First-principles data

At the TM level, triclinic C₁₆H₁₁IO (P1) (remark: doubtful: it includes the strain energy of another functional's geometry) shows a formation enthalpy of -0.1 eV/atom.
According to GGA-PBEsol, tetragonal Ba₂RuSe₆Sr (I4/m) has a formation enthalpy of -1.1 eV/atom.
According to LDA, tetragonal Ge₂Si₃Sn (I-4m2) (remark: doubtful: it includes the strain energy of another functional's geometry) has a formation enthalpy of 0.1 eV/atom.
At the SevenNet-0 (machine-learned potential) level, orthorhombic CdCu₂O₄Zn (Cmmm) shows a formation enthalpy of -0.8 eV/atom.